Simulation summary

With harmonic transition-state theory on rev-vdW-DF2, we obtain for HCHO* → CH2* + O* on Mo(110) precovered with 6.2 Br/nm² (1.12 nm² cell) (remark: this method missed its lab check on clean surfaces' barriers; any barrier to entering the layer is left out) a common logarithm of the reaction probability per surface collision from the gas phase at 300 °C, layer blocking not included of 0.0.